near-interface B_C in SiO2/4H-SiC (polar faces), interface 1 (SiO2 on the silicon face, (0001), of 4H-SiC), 6.4 Å into the 4H-SiC | HISS (remark: one site in one model; shallow levels aren't counted) | stable charge with the Fermi level at the VBM of 4H-SiC: 1 e | stable charge with the Fermi level at the CBM of 4H-SiC: -1 e
tungstenite (tungsten disulfide) (P6_3/mmc), pair made of a vacant sulfur site and a tantalum-for-tungsten substitution (VS–TaW), 2H polytype, at the measured lattice, charge -1, atom: W with 5 S at 2.38 to 2.40 Å and 1 Ta at 3.04 Å, 2.4 Å from the defect | r2SCAN ΔSCF (remark: such values missed their lab check, which had only other elements) | core-level W 4f binding-energy shift (relative to the perfect crystal): -0.69 eV | initial-state part of the W 4f shift (relative to the perfect crystal): -0.62 eV | final-state (screening) part of the W 4f shift (relative to the perfect crystal): -0.07 eV
Si monovacancy near the SiO2/Si(001) interface (model 3), Si side of interface 1, 3.4 Å in, site bound to 4 Si | HSE06 (remark: one site in one model; a nearby site is lower; a lower state of another sort isn't counted; includes a wider rearrangement of the stack; this method missed its lab check) | transition level above valence band of Si (0/-1): 0.91 eV | transition level below conduction band of Si (0/-1): 0.21 eV | transition level above valence band of amorphous SiO2 (0/-1): 4.33 eV | transition level below conduction band of amorphous SiO2 (0/-1): 3.14 eV
PtAl (P2_13), anti-site disordering, long-range order parameter S = 0.00, with 1 fully ordered and 0 fully disordered | PBEsol (remark: the lattice partly rebuilt itself on relaxing; a cell changed shape, which a film might not allow; not fully relaxed) | typical distance from Al to the nearest Al: 2.77 Å | typical distance from Al to the nearest Pt: 2.48 Å | typical distance from Pt to the nearest Pt: 2.76 Å
gas-phase dissociative ionization e⁻ + MoCpBr2 → MoCpBr⁺ + Br + 2 e⁻ | CCSD(T)//ωB97X-D3(BJ) (remark: not checked against measurements) | thermochemical threshold energy at 0 K: 9.89 eV
Co(CH2CCH2)(CO)(a) → Co(CO)(a) + CH2CCH2(a) on the cobalt (0001) surface | r2SCAN+rVV10//rev-vdW-DF2 (remark: the same calculation in rev-vdW-DF2 missed its lab check; the saddle has no imaginary mode on a rigid slab; its magnetic state may differ from rev-vdW-DF2's; the top lies below the separated reactants or products) | activation barrier from the adsorbed reactant: 0.51 eV
Cu3Al (Pmmn), freestanding [001]-oriented nanowire, 0.74 nm in diameter,, a shorter than b, 16 atoms per repeat, as Al4Cu12 | r2SCAN | mean change in bond length on relaxing from the ideal cut: -1.5 % | largest distance between nuclei across the wire: 6.4 Å
beta-Ga2O3 (C2/m), C on O's site next to Li on Ga's site, charge +2, on the O site with 3 Ga at 1.84 to 1.94 Å, the O site with 4 Ga at 1.87 to 2.07 Å and the Ga site with 6 O at 1.94 to 2.08 Å | r2SCAN | Bader charge of Ga (one atom 3.7 Å from the defect's centre, the higher in value of 2 sorts there): 1.97 e | Bader charge of O (one atom 4.2 Å from the defect's centre): -1.30 e